Calculated properties

r²SCAN ΔSCF on r²SCAN+rVV10 geometries predicts that a C atom (in CHF; bonded to H and F, and to N of the surface) of reacted CHF3 (split into CHF (on N) and 2 × F (on Si)) on bare β-Si3N4(0001) (coverage 0.67 per nm²) (remark: not checked against measurements; the surface is metastable, as it has a lower form; other products may be lower) has an initial-state part of the C 1s shift (relative to C bonded to H and 3 F in gaseous CHF3) of -1.28 eV.
r²SCAN ΔSCF on r²SCAN+rVV10 geometries gives a C atom (in C3H9Si; bonded to 3 H and Si; one of 3 alike) of the adsorbed product of the step N-H* + SiMe3(NMe2) → N-SiMe3* + HNMe2 on Si(100)-(2×1) with every dimer capped by one NH₂ and one H, the NH₂ groups aligned on one side of the row (surface coverage 0.85 nm⁻²) (remark: not checked against measurements; the product may have lower forms) an initial-state part of the C 1s shift (relative to C bonded to 3 H and Si in gaseous SiMe3(NMe2)) of 0.13 eV.
r²SCAN ΔSCF on r²SCAN+rVV10 geometries gives a C atom (in C5HF6O2; bonded to 3 F and C; one of 2 alike) of reacted hexafluoroacetylacetone (enol) (split into C5HF6O2 (on Mg) and H (on O)) on clean MgO(100) (surface coverage 0.71 nm⁻²) (remark: not checked against measurements; other products may be lower) an initial-state part of the C 1s shift (relative to C bonded to 3 F and C in gaseous Hhfac, a mean over 2 such atoms) of -0.62 eV.
PBEsol ΔSCF on HSE06 geometries predicts that a C atom (bonded to 3 Si at 1.79 to 1.80 Å; 2.4 Å from the defect's centre; 1.0 Å into the 4H-SiC from the interface at the Si face (0001) of 4H-SiC) at a Si vacancy with added 2 H (charge -1; spin moment 1 μB; 3.4 Å into the 4H-SiC from the interface at the Si face (0001) of 4H-SiC) in a stack of SiO₂/4H-SiC (polar faces) (remark: atoms' shifts narrowly missed their lab check; one small model of the interface) has an initial-state part of the C 1s shift (relative to the mean line inside the 4H-SiC without the defect) of -1.54 eV and a final-state (screening) part of the C 1s shift (relative to the mean line inside the 4H-SiC without the defect) of -0.20 eV.
r²SCAN ΔSCF on r²SCAN+rVV10 geometries predicts that a C atom (bonded to 3 H and N; one of 8 alike) of intact adsorbed Ti(NMe2)4 on bare (110)-oriented tungsten surface (surface coverage 0.88 nm⁻²) (remark: not checked against measurements; at best metastable, as a reacted form is lower) has an initial-state part of the C 1s shift (relative to C bonded to 3 H and N in gaseous Ti(NMe2)4, a mean over 8 such atoms, after adding the adsorbate-free surface's work function) of 1.81 eV.
r²SCAN ΔSCF on r²SCAN+rVV10 geometries gives a C atom (bonded to H and 2 C; C-C 1.38 to 1.43 Å) of intact adsorbed Ru(EtCp)2 on (100)-oriented Si₀.₅Ge₀.₅ with a bare surface (tilted dimers, p(2×2) superstructure) (surface coverage 0.82 nm⁻²) (remark: not checked against measurements; one random arrangement of the alloy; partly dissociated, with a bond stretched by over 18%) an initial-state part of the C 1s shift (relative to C bonded to H, 2 C and Ru in gaseous Ru(EtCp)2, 1.43, 1.43 and 2.18 Å from its heavy neighbours) of 1.08 eV.
r²SCAN ΔSCF on r²SCAN+rVV10 geometries predicts that a C atom (bonded to 3 H and O) of intact adsorbed MeOH on hydroxylated h-La₂O₃(0001) with 10.0 OH nm⁻² (surface coverage 0.83 nm⁻²) (remark: not checked against measurements; one of several forms of this termination; the surface is metastable, as it has a lower form; a bond of the surface opens) has an initial-state part of the C 1s shift (relative to C bonded to 3 H and O in gaseous MeOH) of -0.46 eV.
r²SCAN ΔSCF on r²SCAN+rVV10 geometries gives a C atom (bonded to 3 H and N; one of 8 alike) of intact adsorbed Hf(NMe2)4 on p(2×1)-O/Mo(110) (0.5 ML, threefold hollow) (surface coverage 0.89 nm⁻²) (remark: not checked against measurements; partly dissociated, with a bond stretched by over 18%; at best metastable, as a reacted form is lower) an initial-state part of the C 1s shift (relative to C bonded to 3 H and N in gaseous Hf(NMe2)4, a mean over 8 such atoms, after adding the adsorbate-free surface's work function) of 1.42 eV.
r²SCAN ΔSCF on r²SCAN+rVV10 geometries predicts that a C atom (bonded to 3 H and C) of intact adsorbed EtI on bare (0001)-oriented cobalt surface (surface coverage 1.19 nm⁻²) (remark: not checked against measurements; at best metastable, as a reacted form is lower) has an initial-state part of the C 1s shift (relative to C bonded to 3 H and C in gaseous EtI, after adding the adsorbate-free surface's work function) of 1.10 eV.
r²SCAN ΔSCF on r²SCAN+rVV10 geometries gives a C atom (bonded to 3 H and C; 6.6 Å above the adsorbate-free surface's top heavy atom) of intact adsorbed Si(OEt)4 on bare (111)-oriented copper surface (surface coverage 0.67 nm⁻²) (remark: not checked against measurements) an initial-state part of the C 1s shift (relative to C bonded to 3 H and C in gaseous Si(OEt)4, after adding the adsorbate-free surface's work function) of 1.75 eV.
r²SCAN ΔSCF on r²SCAN+rVV10 geometries gives a C atom (bonded to 3 H and Si; one of 3 alike) of intact adsorbed SiMe3(OMe) on clean (100) facet of the cubic polymorph of TaN (distorted structure) (surface coverage 0.65 nm⁻²) (remark: not checked against measurements; the thin slab distorts; the surface is metastable, as it has a lower form; the slab is probably too thin, so it may be 0.4 eV off; at best metastable, as a reacted form is lower) an initial-state part of the C 1s shift (relative to C bonded to 3 H and Si in gaseous SiMe3(OMe), after adding the adsorbate-free surface's work function) of 1.19 eV.